Calculated properties

crystal, symmetry, system, functional, remark, energy of substitution [eV]
CrPt2Au, P4/mmm, "Zn substituting for Pt, 1 in 16", r²SCAN, doubtful: it includes the strain energy of another functional's geometry, -0.46